With LAK ΔSCF on r2SCAN geometries, we obtain for an In atom (with a share of the trapped electrons; neighbours O at 2.05, 2.18 and 2.24 Å; nearest metal In at 2.69 Å; 2.12 Å from the defect) at an O vacancy holding one H (charge -1; as H on metal; the missing O was bonded to 4 In; nearest metals In at 1.8 Å, In at 2.1 Å, In at 2.5 Å, In at 2.5 Å and Ga at 3.4 Å) in amorphous InGaZnO_x (In/Ga/Zn molar ratio 4/1/1) (remark: not checked against measurements; a learned potential made the glass; it may ionize in a larger cell; metals trap two of the electrons, and in HSE06 such forms are almost never as stable as charge +1; without the cell's charged background, about 0.2 eV higher per unit of positive charge) a core-level In 3d binding-energy shift (relative to its element's mean in the defect-free film) of -0.23 eV. Calculations on an In atom (neighbours O at 2.01, 2.02, 2.11, 2.12 and 2.45 Å; nearest metal Ga at 3.04 Å) in a-InGaO (In:Ga = 1:1) (undefected host, quenched structure no. 7) with LAK ΔSCF on r2SCAN geometries (remark: not checked against measurements; a learned potential made the glass) yield a core-level In 3d binding-energy shift (relative to its element's mean in the defect-free film) of 0.04 eV.